Calculations on Ir2Ta (I4_1/amd, no. 141) with DFT-PBEsol yield a bulk modulus B0 of 331 GPa.